Calculated properties

Within optB88-vdW//r²SCAN+rVV10, the reaction O-H* + HfCp(NMe2)3 → O-Hf(C5H5)(NMe2)2* + HNMe2 (HfCp(NMe2)3 = (cyclopentadienyl)tris(dimethylamido)hafnium) at a full inhibitor layer of butanoic acid (bound by nPrCOOH + OH* → C4H7O2* + H2O; 3.4 per nm²), less one molecule per cell, on amorphous SiO2 with 4.1 OH per nm² (1.45 nm² cell) (remark: not checked against measurements; one patch of a glass that a learned potential made; the separated products may be too high; the slab has a lower form) is found to have a reaction energy (from the separated reactants to the separated products) of -1.94 eV.

Within optB88-vdW//rev-vdW-DF2, the bond-scission step SiI2N(C(CH3)(NCH(CH3)2))(CH(CH3)2)(ad) → I(ad) + SiIN(C(CH3)(NCH(CH3)2))(CH(CH3)2)(ad) on the Si-terminated (111) facet of CoSi2 (remark: not checked against measurements) is found to have a reaction energy (each species adsorbed separately) of -0.54 eV.

Within RPBE//rev-vdW-DF2, the elementary step SiH(CH3)3* + * → SiH(CH3)2* + CH3* on Ru(0001) (remark: not checked against measurements) is found to have a reaction energy (each species adsorbed separately) of -1.18 eV.

Within optB88-vdW//rev-vdW-DF2, the elementary step CF3C(O)2CHC(CF3)O* + * → CHC(CF3)O* + CF3C(O)O* on Rh(211) (remark: not checked against measurements) is found to have a reaction energy (each species adsorbed separately) of -1.04 eV.

The etch step *WF + *F → WF2(g) (the W is an adatom, and takes F from the terrace) on F-covered W(110) (3.5 F atoms per nm² on the terrace) (in-plane supercell area: 1.13 nm2) was studied in rev-vdW-DF2//r²SCAN+rVV10 (remark: not checked against measurements; its electronic state is in doubt), where its reaction energy (to the separated products) equals 6.07 eV, its desorption energy of the gaseous product equals 6.28 eV and its desorption energy of the gaseous product (from its lowest adsorbed form found) equals 6.39 eV.

The reaction EtI → C2H4I* + H* (by C-H scission; EtI = iodoethane) on Cu (111), bare (0.88 nm² periodic slab model) was studied in rev-vdW-DF2//r²SCAN+rVV10 (remark: not checked against measurements), where its reaction energy (from the separated reactants to the adsorbed products, with the surface annealed) equals 0.07 eV.

Within r²SCAN+rVV10//rev-vdW-DF2, the reaction Mo(acac)* → Mo* + acac* on Mo(321) (acac: acetylacetonate) (remark: this method puts whole depositions too far uphill) is found to have a reaction energy (each species adsorbed separately) of 0.05 eV.

Within HSE06-D3(BJ)//r²SCAN+rVV10, the reaction GeH4 → GeH3* + H* (with the H going to the surface's N or O, opening one of the surface's Si-N bonds) on a-Si2N2O with NH2, OH and NH surface densities of 1.7, 3.4 and 3.4 nm⁻² (1.18 nm² periodic slab model) (remark: not checked against measurements; its edge-sharing tetrahedra may be unusually reactive; one patch of a glass that a learned potential made; the slab has a lower form) is found to have a reaction energy (from the separated reactants to the adsorbed products) of -0.26 eV.

The reaction O-H* + Hf(OtBu)4 → O-Hf(OtBu)3* + tBuOH (Hf(OtBu)4 = tetrakis(tert-butoxo)hafnium) at a full inhibitor layer of butylphosphonic acid (bound by BuPO3H2 + OH* → PC4H10O3* + H2O; 3.3 per nm²), less one molecule per cell, on amorphous HfO2 with 6.7 OH per 100 Å² of surface (1.19 nm² periodic slab model) was studied in rev-vdW-DF2//r²SCAN+rVV10 (remark: not checked against measurements; a surface atom is drawn up, over an unknown barrier; one patch of a glass that a learned potential made), where its reaction energy (from the separated reactants to the adsorbed products) equals -0.59 eV.

the reaction Ti(N(CH3)2)(Cp)* → Ti(Cp)* + N(CH3)2* on N/Ti-terminated TiN(100) was studied in rev-vdW-DF2 (remark: this method puts whole depositions too far uphill), where its reaction energy (each species adsorbed separately) equals 1.58 eV.

the reaction AlH3* + ScCl3* → AlH3Cl* + ScCl2* on Al/Sc-terminated Al3Sc(111) was studied in rev-vdW-DF2 (remark: this method puts whole depositions too far uphill), where its reaction energy (each species adsorbed separately) equals 1.06 eV.

H loss from cyclo[C(CH2CH3)CH2CH2CH2CH]* to the surface, giving cyclo[C(CH2CH3)CH2CH2CHCH]* + H*, on Al/Ni-terminated NiAl(110) was studied in RPBE//rev-vdW-DF2 (remark: not checked against measurements), where its reaction energy (each species adsorbed separately) equals 0.79 eV.